At the r2SCAN+rVV10 level, a wurtzite-type Ga0.67Sc0.33N(0001) capacitor with Si-terminated NiSi2(111) electrodes at zero bias (8 cation planes thick, ordered alloy with zigzag chains of the rarer cation, fluorite-type NiSi2 strained to fit the film, abrupt single-domain model, at the interface that the polarization points away from) (remark: not checked against measurements) shows a Sc(film)–Si(electrode) contacts per unit interface area of 5.9 per nm², a shortest distance from a film scandium atom to an electrode silicon atom of 2.82 angstrom, an average Sc(film)–Si(electrode) contact distance of 3.02 angstrom, a Sc(film)–Ni(electrode) contacts per unit interface area of 1.2 per nm², a shortest distance from a film scandium atom to an electrode nickel atom of 3.30 angstrom and an average Sc(film)–Ni(electrode) contact distance of 3.30 angstrom.